Crystal	Method	Remark	Vertical distance of Ni above the outermost atomic plane, charge 0 [Å]	net Bader charge of Ni in the 0 charge state [e]	Total magnetic moment (spin only) in charge state -1 [Bohr magnetons]	Minimum Ni–Se distance for defect charge -1 [Å]	Vertical distance of Ni above the outermost atomic plane, charge -1 [Å]	net Bader charge of Ni in the -1 charge state [e]
extra Ni atom on the Se side of free-standing Janus monolayer WSSe in the 2H phase	HSE06	such sites, shapes and spins missed their lab check	1.00	0.13	1	2.20	1.06	0.03